Computed values

We ran HSE06-D3(BJ)//r2SCAN+rVV10 on the reaction [C6H6N]* + Ru(tmm)(CO)3 → [C6H6N]Ru(tmm)(CO)2* + CO (Ru(tmm)(CO)3 = tricarbonyl(trimethylenemethane)ruthenium) at a full inhibitor layer of aniline (bound by aniline → C6H6N* + H*; 1.4 per nm²), less one molecule per cell, on amorphous SiO₂ dried to 1.4 free OH per nm², with strained Si atoms exposed (1.45 nm² cell) (remark: not checked against measurements; one patch of a glass that a learned potential made; the slab has a lower form) and found that its reaction energy from the separated reactants to the adsorbed products is 1.17 eV. When an In atom (bonded to 5 O; 3.62 Å from the defect) at an O vacancy holding one H (charge -1; as H on metal; the missing O was bonded to 2 In, 1 Ga and 1 Zn; nearest metals In at 1.9 Å, Ga at 1.9 Å, Zn at 2.0 Å, In at 2.7 Å and Ga at 3.6 Å) in a-InGaZnO₄ model prepared by cooling at 270 K/ps is calculated with DFT (r2SCAN) (remark: not checked against measurements; a learned potential made the glass; it may ionize in a larger cell; metals trap two of the electrons, and in HSE06 such forms are almost never as stable as charge +1; without the cell's charged background, about 0.2 eV higher per unit of positive charge; with the core hole its sign may differ), the initial-state In 1s binding energy relative to the average for indium in the defect-free film is 0.63 eV and the change in the atom's initial-state In 1s binding energy on introducing the defect is 0.13 eV. We ran scalar-relativistic r2SCAN on an isolated system of one neutral carbon atom and one neutral zinc atom (lowest electronic state found, classical scattering by the repulsive part of the potential, Zn striking C at rest, by laboratory energy) (remark: not checked against measurements) and found that its Sn(E = 644 eV) is 342 eV Å², its Sn(E = 1933 eV) is 567 eV Å², its Sn(E = 6443 eV) is 901 eV Å² and its Sn(E = 19330 eV) is 1110 eV Å². We ran r2SCAN+rVV10 on HCOOH on amorphous Al₂O₃ (7.2 F per nm²) (coverage 0.90 per nm², intact) (remark: not checked against measurements; one small patch, and a learned potential made the glass; the surface is metastable, as it has a lower form) and found that its E_slab+ads − E_slab − E_ads,free is -1.76 eV.